Calculated properties

InGa2Al2N5 [Cm] | r²SCAN | avg. NN distance at the N site (4 neighbors): 1.972 Å
monoclinic InGa$_5$N$_3$Sb$_3$ [Cm] | GGA-PBEsol | avg. NN distance at the N site (4 neighbors): 1.986 Å
monoclinic In$_4$Ga$_2$N$_3$As$_3$ [Cm] | GGA-PBEsol | avg. NN distance at the N site (4 neighbors): 2.162 Å
monoclinic In$_3$PAsN [Pm] | GGA-PBE | avg. NN distance at the N site (4 neighbors): 2.289 Å
monoclinic InGaNAs [Cm] | GGA-PBE | avg. NN distance at the N site (4 neighbors): 2.132 Å
InGaAlN3 [Cm] | GGA-PBEsol | avg. NN distance at the N site (4 neighbors): 2.003 Å
monoclinic ordered In$_{0.75}$Al$_{0.25}$N [Pm] | r²SCAN | avg. NN distance at the N site (4 neighbors): 2.101 Å
monoclinic Ga$_2$Al$_3$N$_2$As$_3$ [Cm] | GGA-PBE | avg. NN distance at the N site (4 neighbors): 2.021 Å
monoclinic Ga$_7$AlN$_6$Sb$_2$ [Pm] | GGA-PBEsol | avg. NN distance at the N site (4 neighbors): 2.023 Å
monoclinic In$_4$Al$_2$N$_5$Sb [Cm] | r²SCAN | avg. NN distance at the N site (4 neighbors): 2.128 Å